DFT results

At the DFT-r2SCAN level, a statistically disordered mixed crystal of Ti0.5Hf0.5Si (space group Pnma) shows a formation enthalpy of -0.81 eV/atom. According to DFT-r2SCAN, a statistically disordered mixed crystal of Ba0.1Sr0.9MoO4 (space group I4_1/a) has a formation enthalpy of -2.77 eV/atom. According to r2SCAN+U, a statistically disordered mixed crystal of Ni0.75Mn0.25TiO3 (space group R-3) has a formation enthalpy of -2.57 eV/atom. At the r2SCAN+rVV10 level, Pt2AsTe (space group R3m) shows a formation enthalpy of -0.30 eV/atom. According to DFT-r2SCAN, a statistically disordered mixed crystal of Sr4Hf0.286Ti2.714O10 (space group I4/mmm) has a formation enthalpy of -3.42 eV/atom. According to DFT-r2SCAN, a statistically disordered mixed crystal of Al0.867Sc0.133N (space group P6_3mc) has a formation enthalpy of -1.63 eV/atom. According to r2SCAN+rVV10, 1T-niobium disulfide (space group P-3m1) has a formation enthalpy of -1.18 eV/atom. Experiment gives NbS2 (phase not stated) a formation enthalpy of -356 kJ/mol (298.15 K). According to r2SCAN+rVV10, C5H6N3NaO7 (space group P2_1/m) has a formation enthalpy of -0.54 eV/atom. At the r2SCAN+U level, a statistically disordered mixed crystal of Sr2Cr0.5Al0.5TaO6 (space group Fm-3m) (remark: The cell didn't keep the structure that is given, since the atoms of one kind of site moved 0.14 Å together, so its values are those of a distorted form) shows a formation enthalpy of -3.33 eV/atom. According to DFT-r2SCAN, Ru7B3 (space group P6_3mc) has a formation enthalpy of -0.14 eV/atom. According to DFT-r2SCAN, Na2SrCd2 (space group I4/mmm) has a formation enthalpy of -0.14 eV/atom. According to DFT-r2SCAN, CuHg2GaS4 (space group I-4) has a formation enthalpy of -0.46 eV/atom. According to DFT-r2SCAN, MnNb3Se6 (space group P6_322) has a formation enthalpy of -1.05 eV/atom. At the r2SCAN+rVV10 level, YInTeSe (space group R3m) shows a formation enthalpy of -1.30 eV/atom. At the DFT-r2SCAN level, Sc2CrC3 (space group Pbam) shows a formation enthalpy of -0.48 eV/atom. At the DFT-r2SCAN level, fcc platinum shows a formation enthalpy of 0.00 eV/atom.